formula; space group; theory; D(E) averaged from about 0.4 eV below to about 0.4 eV above E_F [states/eV per atom]
Pt7Sn; Fm-3m; optB88-vdW; 0.982
NbSe2; Cm; optB88-vdW; 0.739